Simulation summary

Task: estimate the GGA-PBEsol result for Mn on Si's site in beta-Si3N4 in P63/m (charge -2, 5 unpaired electrons) (remark: its small supercell probably lowers the symmetry).
Answer: on-site force constant of Mn along the softest direction 13.6 eV/Å², Mn self-force constant in the principal direction of intermediate stiffness 15.7 eV/Å² and largest eigenvalue of the on-site force-constant matrix of Mn 18.9 eV/Å²

Q: What does r²SCAN give for F at the Σ13 (431) symmetric tilt boundary with a [-111] tilt axis in bcc molybdenum (boundary loaded with 0.99 solute atoms per nm²) (remark: this method missed its lab check)?
A: The segregation energy at the most stable site, relative to the most stable site in bulk Mo (negative = bound) is -2.42 eV.

Task: estimate the r2SCAN+rVV10 result for Li/Nb co-substituted wurtzite GaN with cation-site fractions of 8.33% Li and 8.33% Nb (stress-free, Ga40Li4Nb4N48 SQS supercell, one configuration) (remark: not checked against measurements).
Answer: a 3.218 Å and c-axis lattice constant 5.165 Å

Task: estimate the transition-state theory on r2SCAN-D4//PBE0-D3(BJ) result for the gas-phase reaction HfEt4 + H2O → HfEt3(OH) + C2H6 (remark: not checked against measurements; the reactants first form a complex; the barrier from the reactants' complex may be much higher).
Answer: decadic logarithm of the rate per molecule (s⁻¹) at T = 200 °C with 100 Pa of the co-reactant 4.0, decadic logarithm of the rate per molecule (s⁻¹) at T = 300 °C with 100 Pa of the co-reactant 3.6 and decadic logarithm of the rate per molecule (s⁻¹) at T = 400 °C with 100 Pa of the co-reactant 3.4